{"formula": "amorphous oxide of In and Zn in the atomic ratio 1:5", "case": "Zn atom (bonded to 4 O at 1.96 to 2.12 Å), defect-free, melt-quenched sample 1", "xc": "HSE06 on r2SCAN geometries", "remark": "such values missed their lab check; a learned potential made the glass", "quadrupole coupling C_Q of ⁶⁷Zn [MHz]": -16.2}
{"formula": "amorphous oxide of Ga and Zn in the atomic ratio 1:1", "case": "Zn atom (bonded to 4 O at 1.93 to 2.01 Å), defect-free, melt-quenched sample 2", "xc": "r2SCAN with semicore states", "remark": "such values missed their lab check; a learned potential made the glass", "quadrupole coupling C_Q of ⁶⁷Zn [MHz]": -13.9}
{"formula": "amorphous InGaZnO4 of low density (5.53 g/cm³)", "case": "Zn atom (neighbours O at 1.99, 1.99 and 2.03 Å; H at 1.76 Å; nearest metal Ga at 2.89 Å; 1.76 Å from the defect) at an O vacancy holding one H (charge +1; as H on metal; the missing O was bonded to 3 In and 1 Zn; nearest metals In at 1.8 Å, In at 2.5 Å, In at 2.8 Å, In at 2.9 Å and Zn at 3.0 Å)", "xc": "LAK on r2SCAN geometries", "remark": "such values missed their lab check; a learned potential made the glass", "quadrupole coupling C_Q of ⁶⁷Zn [MHz]": 27.3, "field-gradient asymmetry η": 0.49}
{"formula": "amorphous In-Ga-Zn-O (In:Ga:Zn = 1:4:1)", "case": "Zn atom (bonded to 4 O; 3.84 Å from the defect) at an O vacancy holding one H (charge -1; as H on metal; the missing O was bonded to 1 In and 2 Ga; nearest metals Ga at 1.5 Å, In at 1.6 Å, Ga at 2.3 Å, Ga at 3.3 Å and Zn at 3.6 Å)", "xc": "LAK on r2SCAN geometries", "remark": "such values missed their lab check; a learned potential made the glass; metals trap two of the electrons, and in HSE06 such forms are almost never as stable as charge +1", "quadrupole coupling C_Q of ⁶⁷Zn [MHz]": 29.9}
{"formula": "amorphous In-Ga-Zn-O (In:Ga:Zn = 1:1:4)", "case": "Zn atom (bonded to 5 O at 2.06 to 2.18 Å), defect-free, melt-quenched sample 2", "xc": "HSE06 on r2SCAN geometries", "remark": "such values missed their lab check; a learned potential made the glass", "quadrupole coupling C_Q of ⁶⁷Zn [MHz]": -6.4}
{"formula": "amorphous oxide of In and Zn in the atomic ratio 2:1", "case": "Zn atom (bonded to 4 O at 1.96 to 2.05 Å), defect-free, melt-quenched sample 2", "xc": "r2SCAN with semicore states", "remark": "such values missed their lab check; a learned potential made the glass", "quadrupole coupling C_Q of ⁶⁷Zn [MHz]": 9.5}
{"formula": "amorphous In-Ga-Zn-O (In:Ga:Zn = 1:3:6)", "case": "Zn atom (bonded to 4 O; 2.38 Å from the defect) at interstitial H (charge -1; as a hydroxyl; nearest metals Zn at 2.4 Å, Ga at 2.4 Å, Zn at 2.6 Å, Ga at 2.9 Å and Zn at 3.2 Å)", "xc": "HSE06 on r2SCAN geometries", "remark": "such values missed their lab check; a learned potential made the glass; it may ionize in a larger cell; metals trap two of the electrons, and in HSE06 such forms are almost never as stable as charge +1", "quadrupole coupling C_Q of ⁶⁷Zn [MHz]": -11.2}
{"formula": "amorphous In-Ga-Zn-O (In:Ga:Zn = 4:2:3)", "case": "Zn atom (bonded to 4 O at 1.95 to 2.04 Å), defect-free, melt-quenched sample 5", "xc": "HSE06 on r2SCAN geometries", "remark": "such values missed their lab check; a learned potential made the glass", "quadrupole coupling C_Q of ⁶⁷Zn [MHz]": 16.4}
{"formula": "amorphous oxide of In and Zn in the atomic ratio 1:1", "case": "Zn atom (bonded to 4 O; 3.01 Å from the defect) at interstitial H (charge +1; as a hydroxyl; nearest metals Zn at 2.5 Å, In at 2.6 Å, In at 2.6 Å, Zn at 2.6 Å and Zn at 2.9 Å)", "xc": "LAK on r2SCAN geometries", "remark": "such values missed their lab check; a learned potential made the glass; includes a lasting rearrangement of the glass", "quadrupole coupling C_Q of ⁶⁷Zn [MHz]": 32.7}
{"formula": "amorphous In-Ga-Zn-O (In:Ga:Zn = 1:1:2)", "case": "Zn atom (bonded to 4 O; 2.38 Å from the defect) at interstitial H (charge -1; as a hydroxyl; nearest metals Ga at 2.3 Å, Zn at 2.4 Å, Zn at 2.5 Å, Zn at 2.5 Å and In at 3.1 Å)", "xc": "DFT-r2SCAN", "remark": "such values missed their lab check; a learned potential made the glass; it may ionize in a larger cell; metals trap two of the electrons, and in HSE06 such forms are almost never as stable as charge +1", "quadrupole coupling C_Q of ⁶⁷Zn [MHz]": -18.4, "field-gradient asymmetry η": 0.24}
{"formula": "amorphous In-Ga-Zn-O (In:Ga:Zn = 2:1:2)", "case": "Zn atom (bonded to 4 O; 2.63 Å from the defect) at interstitial H (charge -1; as a hydroxyl; nearest metals Zn at 2.4 Å, Zn at 2.4 Å, Zn at 2.6 Å, In at 2.9 Å and In at 3.0 Å)", "xc": "DFT-r2SCAN", "remark": "such values missed their lab check; a learned potential made the glass; it may ionize in a larger cell; metals trap two of the electrons, and in HSE06 such forms are almost never as stable as charge +1; includes a lasting rearrangement of the glass", "quadrupole coupling C_Q of ⁶⁷Zn [MHz]": -11.8, "field-gradient asymmetry η": 0.85}
{"formula": "amorphous oxide of In and Zn in the atomic ratio 1:3", "case": "Zn atom (neighbours O at 1.95, 1.98 and 1.99 Å; H at 1.64 Å; nearest metal Zn at 2.77 Å; 1.64 Å from the defect) at an O vacancy holding two H (charge 0; as two H on metals; the missing O was bonded to 1 In and 3 Zn; nearest metals Zn at 1.9 Å, Zn at 2.1 Å, Zn at 2.2 Å, In at 2.3 Å and Zn at 3.0 Å)", "xc": "DFT-r2SCAN", "remark": "such values missed their lab check; a learned potential made the glass", "quadrupole coupling C_Q of ⁶⁷Zn [MHz]": -14.0, "field-gradient asymmetry η": 0.22}
{"formula": "amorphous Ga-Zn oxide (Ga:Zn = 1:2)", "case": "Zn atom (bonded to 4 O at 1.93 to 2.05 Å), defect-free, quenched sample 1", "xc": "HSE06 on r2SCAN geometries", "remark": "such values missed their lab check; a learned potential made the glass", "quadrupole coupling C_Q of ⁶⁷Zn [MHz]": 20.8}
{"formula": "amorphous oxide of Ga and Zn in the atomic ratio 1:5", "case": "Zn atom (bonded to 4 O at 1.89 to 2.08 Å), defect-free, melt-quenched sample 1", "xc": "LAK on r2SCAN geometries", "remark": "such values missed their lab check; a learned potential made the glass", "quadrupole coupling C_Q of ⁶⁷Zn [MHz]": -33.0}
{"formula": "amorphous In-Ga-Zn oxide (In:Ga:Zn = 1:3:2)", "case": "Zn atom (bonded to 4 O; 2.97 Å from the defect) at interstitial H (charge -1; as a hydroxyl; nearest metals Ga at 2.4 Å, Zn at 2.6 Å, In at 2.9 Å, Zn at 3.0 Å and Zn at 3.0 Å)", "xc": "DFT-r2SCAN", "remark": "such values missed their lab check; a learned potential made the glass; metals trap two of the electrons, and in HSE06 such forms are almost never as stable as charge +1; includes a lasting rearrangement of the glass", "quadrupole coupling C_Q of ⁶⁷Zn [MHz]": -31.8, "field-gradient asymmetry η": 0.14}
{"formula": "amorphous In-Ga-Zn-O (In:Ga:Zn = 3:1:1)", "case": "Zn atom (neighbours O at 1.93, 1.94, 1.99 and 2.06 Å; nearest metal In at 2.96 Å; 2.71 Å from the defect) at interstitial H (charge +1; as a hydroxyl; nearest metals Ga at 2.4 Å, Zn at 2.7 Å, Zn at 2.8 Å, Zn at 2.9 Å and Ga at 3.0 Å)", "xc": "DFT-r2SCAN", "remark": "such values missed their lab check; a learned potential made the glass", "quadrupole coupling C_Q of ⁶⁷Zn [MHz]": -16.4, "field-gradient asymmetry η": 0.64}